First-principles data

isolated slab with 6 metal-atom layers built from bulk P21/c Hf₀.₅Zr₀.₅O₂ in the (100) orientation, Hf and Zr in alternate planes, with 2 HCl taken up on each face per 27 Å² cell / one-shot HSE06 on r2SCAN+rVV10 orbitals and geometries (remark: not checked against measurements; sensitive to the arrangement of H) / change in ionization potential relative to the bare film (from the bulk VBM, averaged over both surfaces): 0.80 eV